Formula & Symmetry & Method & Electron effective mass m_n* (density of states) [m₀] & N_C (300 K) [cm⁻³] & Energy offset of the next same-spin conduction band [eV] & Energy separation to the opposite-spin conduction band minimum [eV] & m_h* (DOS) [m₀] & N_v at 300 K [cm⁻³] \\
\hline
CsNaNpCl6 & P-31c & r2SCAN+rVV10 & 22 & 2.6e+21 & 0.00 & 0.47 & 26 & 3.2e+21 \\